Simulation summary

We ran rigid-ion Morse (force field) on SnGeSi2O8 (#71) and found that its maximum zone-centre phonon frequency ω_max of the modelled cell is 1022 cm^-1 and its energy of mixing ΔE_mix (reference states: GeSiO4 and SnSiO4, both in space group Cmmm) is 23.30 meV per atom.
When zinc-blende CdTe (F-43m) is calculated with PBEsol, the maximum zone-centre phonon frequency ω_max of the modelled cell is 147.5 cm^-1.
We ran SevenNet-0 (machine-learned potential) on ScBiO2Se (Cmcm) and found that its maximum zone-centre phonon frequency ω_max of the modelled cell is 563.1 cm^-1.
We ran PBE+D3(BJ) on ZrSnN2Cl2 (#25) and found that its maximum zone-centre phonon frequency ω_max of the modelled cell is 731.4 cm^-1.
We ran SevenNet-l3i5 (machine-learned potential) on Sr2HfSnO6 (I4/m) and found that its maximum zone-centre phonon frequency ω_max of the modelled cell is 775.3 cm^-1.
We ran LDA on Hf2TiSiO8 (I-4m2) and found that its maximum zone-centre phonon frequency ω_max of the modelled cell is 983.2 cm^-1 and its energy of mixing ΔE_mix (reference states: HfSiO4 and HfTiO4, both in space group I41/amd) is 10.02 meV per atom.
When Sb8S6Te5Se (#6) is calculated with MACE-MPA-0+D3(BJ) (machine-learned potential), the maximum zone-centre phonon frequency ω_max of the modelled cell is 304.6 cm^-1 and the energy of mixing ΔE_mix (reference states: Sb4S3Se3 and Sb4S3Te3, both in space group P21/m) is 2.461 meV per atom.
We ran r2SCAN on SiGe7 (P-43m) and found that its maximum zone-centre phonon frequency ω_max of the modelled cell is 389.9 cm^-1 and its mixing energy relative to Si and Ge in the Fd-3m structure is 6.875 meV per atom.
When Sn3Si (P-4m2) is calculated with PBE, the maximum zone-centre phonon frequency ω_max of the modelled cell is 301.7 cm^-1 and the mixing energy relative to Si and Sn in the Fd-3m structure is 111.4 meV per atom.
When Hf4TeS3O20 (#6) is calculated with SevenNet-l3i5 (machine-learned potential), the maximum zone-centre phonon frequency ω_max of the modelled cell is 1124 cm^-1 and the energy of mixing ΔE_mix (reference states: HfSO5 and HfTeO5, both in space group Pnma) is 10.03 meV per atom.
We ran PET-OMat-S (machine-learned potential) on Sn7GeSi4C4 (#8) and found that its maximum zone-centre phonon frequency ω_max of the modelled cell is 817.6 cm^-1 and its energy of mixing ΔE_mix (reference states: Ge2SiC and Sn2SiC, both in space group Pmn21) is -0.070 meV per atom.
When α-quartz germanium dioxide (#154) is calculated with r2SCAN, the maximum zone-centre phonon frequency ω_max of the modelled cell is 944.0 cm^-1.
We ran PBEsol on InGa3O6 (#146) and found that its maximum zone-centre phonon frequency ω_max of the modelled cell is 650.1 cm^-1.
We ran Stillinger-Weber (force field) on CdHg3Te4 (#215) and found that its maximum zone-centre phonon frequency ω_max of the modelled cell is 186.6 cm^-1 and its energy of mixing ΔE_mix (reference states: HgTe and CdTe, both in space group F-43m) is 0.013 meV per atom.
When Li2ZnCdP2 (P-4m2) is calculated with PET-OMAD-S+D3(BJ) (machine-learned potential), the maximum zone-centre phonon frequency ω_max of the modelled cell is 418.0 cm^-1 and the energy of mixing ΔE_mix (reference states: LiZnP and LiCdP, both in space group F-43m) is 9.393 meV per atom.
We ran SevenNet-l3i5+D3(BJ) (machine-learned potential) on Ba3Sr2Ta2Nb2O15 (#156) and found that its maximum zone-centre phonon frequency ω_max of the modelled cell is 839.0 cm^-1.
We ran MACE-MPA-0 (machine-learned potential) on ZnGeHfSnO6 (#146) and found that its maximum zone-centre phonon frequency ω_max of the modelled cell is 721.5 cm^-1.
When SnGeSb2Se2Te3 (#8) is calculated with SevenNet-0 (machine-learned potential), the maximum zone-centre phonon frequency ω_max of the modelled cell is 156.3 cm^-1.
When LaLuY2N3F3 (#6) is calculated with PET-MAD-S 1.6 (machine-learned potential), the maximum zone-centre phonon frequency ω_max of the modelled cell is 654.7 cm^-1.
We ran PBEsol+U on MoWO6 (#99) and found that its maximum zone-centre phonon frequency ω_max of the modelled cell is 1003 cm^-1.
When HfTi2VO8 (#3) is calculated with PET-OMat-S (machine-learned potential), the maximum zone-centre phonon frequency ω_max of the modelled cell is 795.1 cm^-1 and the energy of mixing ΔE_mix (reference states: Ti3VO8 and Hf3VO8, both in space group C222) is 6.577 meV per atom.
When Sn5Si2Ge (#121) is calculated with GFN1-xTB (tight binding), the maximum zone-centre phonon frequency ω_max of the modelled cell is 342.3 cm^-1 and the energy of mixing ΔE_mix (reference states: SiGe3 and Sn3Si, both in space group P-4m2) is -95.89 meV per atom.
When InGa7Se8 (#111) is calculated with PBEsol, the maximum zone-centre phonon frequency ω_max of the modelled cell is 268.3 cm^-1.
When Sc2AlInN4 (#25) is calculated with PET-OMat-S+D3(BJ) (machine-learned potential), the maximum zone-centre phonon frequency ω_max of the modelled cell is 669.8 cm^-1.